DFT results

compound & space group & case & functional & remark & result \\
\hline
Cl₄Na₂Zn & Cmmm & - & DFT-LDA & - & energy of formation -1.90 eV per atom \\
FeNbTi & Imma & - & HISS & - & theoretical band gap 0.00 eV \\
AlPbRe & P4/nmm & - & r²SCAN & - & volume 19.4 Å³ per atom \\
ordered Ba₀.₈Ca₀.₂S & R3̄m & - & r²SCAN & - & energy of formation -2.42 eV per atom \\
RaSeSrTe & R3m & - & SCAN+rVV10 & - & volume 38.2 Å³ per atom \\
AgAl & Amm2 & - & HSE & - & energy of formation -0.01 eV per atom \\
Al₂GaP₃ & P3m1 & -2.4% biaxial strain in the (0001) plane & r²SCAN & - & energy relative to the unstrained cell 15.97 meV/atom; mean in-plane stress, positive in tension -5.328 GPa \\
HfO₈Si₂Sn & P2/m & - & DFT-LDA & doubtful: it includes the strain energy of another functional's geometry & energy of formation -2.89 eV per atom \\